DFT results

Calculations on the reaction O-H* + Ru(EtCp)2 → O-Ru(EtCp)* + EtCpH (Ru(EtCp)2 = bis(ethylcyclopentadienyl)ruthenium) at a full inhibitor layer of 1,2,4-triazole (bound by triazole + OH* → C2H2N3* + H2O; 3.4 per nm²) on amorphous SiO2 with 4.1 OH/nm² (1.45 nm² surface unit cell) with optB88-vdW//r²SCAN+rVV10 (remark: not checked against measurements; from a constrained structure, not a true saddle; one patch of a glass that a learned potential made; the slab has a lower form) yield an ETS − E(separated reactants) of 4.90 eV and an activation barrier from the adsorbed state of 5.92 eV.
With r²SCAN+rVV10, we obtain for a free-standing (001) film of 6 cation layers cut from polar orthorhombic (Pca21) ZrO2 (polar axis c, in-plane lattice relaxed, with areas as cut, bare, faces named by its polarization as cut) (remark: not checked against measurements; the film left that phase as it relaxed, and what it became depends on the search) a lower principal in-plane strain from the bulk's lattice (positive if tensile) of -7.37 %, a higher principal in-plane strain from the bulk's lattice (positive if tensile) of 6.48 % and an energy gained by relaxing the in-plane lattice of 184.9 meV per cation.
Calculations on a Ga atom (bonded to 4 O at 1.81 to 1.90 Å) in underdense amorphous InGaZnO4 of density 5.24 g/cm³ (quenched sample no. 6, free of defects) with HSE06 on r²SCAN geometries (remark: such values missed their lab check; a learned potential made the glass) yield a ⁷¹Ga NMR quadrupolar coupling parameter C_Q of -16.1 MHz.
With CCSD(T)//PBE0-D3(BJ), we obtain for the gas-phase reaction SiMe2(NMe2)2 + NH3 → SiMe(NH2)(NMe2)2 + CH4 a ΔH_rxn at 298 K of -67.8 kJ/mol.
Calculations on a regular Si-Si bond near the interface of SiO2 on Si(001) (model 2) (1.9 Å into the Si from interface 1, at a site bonded to 2 O + 2 Si) with TASK (remark: one site in one model; the same calculation in HSE06 missed its lab check) yield an effective correlation energy U for defect charge q = +1 of -1.42 eV.
With HSE06 on r²SCAN geometries, we obtain for an O atom (bonded to 3 In and 1 Ga; to 2 In and 1 Ga without the defect; 3.67 Å from the defect) at interstitial H (charge -1; as H on metal; nearest metals Zn at 1.7 Å, Ga at 1.7 Å, Zn at 2.3 Å, Zn at 2.7 Å and Ga at 3.1 Å) in amorphous In-Ga-Zn oxide (In:Ga:Zn = 4:1:1) (remark: such values missed their lab check; a learned potential made the glass; usually not the lowest form at this charge; the sign means little, as η is near 1) a C_Q(¹⁷O) of -3.26 MHz.
Calculations on the reaction HfCp(NMe2)3 → Hf(C5H5)(NMe2)2* + NMe2* (HfCp(NMe2)3 = (cyclopentadienyl)tris(dimethylamido)hafnium) on clean (111) facet of Cu (0.88 nm² surface unit cell) with r²SCAN+rVV10 (remark: crowded by its periodic images) yield a Hf–N separation at the saddle point for the bond that breaks of 3.32 Å and a minimum possible magnitude of the transition state's imaginary frequency of 87 cm-1.
Calculations on CH2CHCCH* dissociation to CHCHCCH* + H* at the (110) surface of molybdenum with RPBE//rev-vdW-DF2 (remark: not checked against measurements) yield a reaction energy E_rxn, non-interacting separate adsorbates of -0.28 eV.